DFT results

## SiO2(101) (α-cristobalite, single SiOH: 4.9 nm⁻²), O atom (in C3H11HfO6Ti; bonded to Ti and Hf; accepting an H bond from O) of the adsorbed product of the step Hf-O-H* + Ti(OMe)4 → Hf-O-Ti(OMe)3* + MeOH (earlier: HfCl4 binds at O-H and loses Cl as HCl, then H2O replaces the grafted group's Cl with OH, releasing HCl (three times)), adsorption density 0.61 nm⁻²
HSE06 ΔSCF on r²SCAN+rVV10 geometries results
remark: not checked against measurements; the product may have lower forms
core-level O 1s binding-energy shift (relative to O bonded to C and Ti in gaseous Ti(OMe)4): -0.75 eV

## melt-quenched amorphous InGaZnO4 (quench rate 270 K/ps), O atom (neighbours Ga at 1.84 Å (which has 4 O), Ga at 1.91 Å (5 O), Zn at 2.02 Å (5 O)), no defects, quench #5
r²SCAN ΔSCF results
remark: not checked against measurements; a learned potential made the glass
ΔBE(O 1s) relative to the O mean in the defect-free film: -0.42 eV

## model 2 of the SiO2/Si(001) interface, O atom (bonded to 2 Si at 1.61 to 1.65 Å with an angle of 149°; 3.4 Å from the defect's centre; 0.6 Å into the amorphous SiO2 from the interface) at a Si dangling bond (backed by three Si, a centre of the Pb family) (charge -1; 0.9 Å into the Si from the interface) in a stack
HSE06 ΔSCF results
remark: atoms' shifts narrowly missed their lab check; one small model of the interface
O 1s BE shift vs. the same atom without the defect: -0.66 eV

## SiO2 on polar 4H-SiC surfaces, O atom (bonded to 2 Si at 1.59 to 1.63 Å with an angle of 127°; 1.6 Å from the defect's centre; 2.8 Å into the amorphous SiO2 from the interface at the Si face (0001) of 4H-SiC) at a Si dangling bond (backed by three O) (charge +1; 4.3 Å into the amorphous SiO2 from the interface at the Si face (0001) of 4H-SiC) in a stack
r²SCAN ΔSCF on HSE06 geometries results
remark: atoms' shifts narrowly missed their lab check; one small model of the interface
O 1s BE shift vs. the same atom without the defect: 1.53 eV

## amorphous 3:2:1 indium-gallium-zinc oxide, O atom (neighbours Ga at 1.95 Å (which has 4 O), Ga at 1.98 Å (4 O), Zn at 2.00 Å (4 O), In at 2.06 Å (4 O); 2.88 Å from the defect) at an O vacancy holding one H (charge +1; as H on metal; the missing O was bonded to 2 In, 1 Ga and 1 Zn; nearest metals Ga at 1.9 Å, Zn at 2.5 Å, In at 2.7 Å, In at 3.1 Å and In at 3.6 Å)
HSE06 ΔSCF on r²SCAN geometries results
remark: not checked against measurements; a learned potential made the glass; without the cell's charged background, about 0.2 eV higher per unit of positive charge
ΔBE(O 1s) relative to the O mean in the defect-free film: 1.63 eV

## pristine W(110), O atom (bonded to C, and to 2 W of the surface) of intact adsorbed MeCHO, adsorption density 0.88 nm⁻²
r²SCAN ΔSCF on r²SCAN+rVV10 geometries results
remark: not checked against measurements
core-level O 1s binding-energy shift (relative to O bonded to C in gaseous MeCHO, after adding the adsorbate-free surface's work function): -2.09 eV
initial-state part of the O 1s shift (relative to O bonded to C in gaseous MeCHO, after adding the adsorbate-free surface's work function): 2.07 eV
final-state (screening) part of the O 1s shift (relative to O bonded to C in gaseous MeCHO, after adding the adsorbate-free surface's work function): -4.16 eV

## baddeleyite-type hafnia, oxygen–hydrogen complex (O_i–H_i), charge +1, on the O site with 3 Hf at 2.04 to 2.14 Å, atom: O with 1 O at 1.50 Å and 3 Hf at 2.20 to 2.21 Å, bonded to the defect's own O
HSE06 ΔSCF on r²SCAN geometries results
remark: such values missed their lab check
oxygen 1s core-electron binding energy minus its value at the same site in the defect-free lattice: 3.02 eV
ΔE_B(O 1s) relative to the perfect-crystal O site average: 2.76 eV

## Al2O3/Si(001) stack, O atom (bonded to 4 Al at 1.79 to 2.14 Å; 3.9 Å into the amorphous Al2O3 from the interface) in a stack
r²SCAN ΔSCF on HSE06 geometries results
remark: atoms' shifts narrowly missed their lab check; one small model of the interface
ΔBE(O 1s) vs. the amorphous Al2O3 interior mean: -0.30 eV

## zinc oxide, nitrogen–gallium complex (NO–GaZn), charge 0, atom: O with 1 Ga at 1.90 Å and 3 Zn at 2.00 to 2.03 Å, 1.9 Å from the defect
PBEsol ΔSCF on r²SCAN geometries results
remark: such values missed their lab check
E_B(O 1s) − E_B(O 1s, perfect crystal): 0.41 eV

## zircon-type hafnium silicate, germanium substitutional on hafnium (GeHf), charge 0, atom: O with 1 Si at 1.66 Å, 1 Ge at 1.92 Å and 1 Hf at 2.35 Å, 1.9 Å from the defect
HSE06 ΔSCF on r²SCAN geometries results
remark: such values missed their lab check
E_B(O 1s) − E_B(O 1s, perfect crystal): 0.43 eV

## amorphous In-Ga-Zn oxide (In:Ga:Zn = 1:3:2), O atom (neighbours Ga at 1.83 Å (which has 4 O), Ga at 1.87 Å (4 O), Zn at 1.95 Å (3 O); 3.08 Å from the defect) at interstitial H (charge -1; as H on metal; nearest metals Zn at 1.7 Å, Zn at 1.7 Å, Ga at 2.8 Å, Ga at 3.0 Å and Ga at 3.4 Å)
LAK ΔSCF on r²SCAN geometries results
remark: not checked against measurements; a learned potential made the glass; usually not the lowest form at this charge; without the cell's charged background, about 0.2 eV higher per unit of positive charge
ΔBE(O 1s) relative to the O mean in the defect-free film: 0.27 eV

## pristine Mo(110), O atom (bonded to H and C, and to Mo of the surface) of intact adsorbed tBuCOOH, adsorption density 0.89 nm⁻²
r²SCAN ΔSCF on r²SCAN+rVV10 geometries results
remark: not checked against measurements
core-level O 1s binding-energy shift (relative to O bonded to H and C in gaseous tBuCOOH, after adding the adsorbate-free surface's work function): -1.77 eV
initial-state part of the O 1s shift (relative to O bonded to H and C in gaseous tBuCOOH, after adding the adsorbate-free surface's work function): 1.32 eV
final-state (screening) part of the O 1s shift (relative to O bonded to H and C in gaseous tBuCOOH, after adding the adsorbate-free surface's work function): -3.09 eV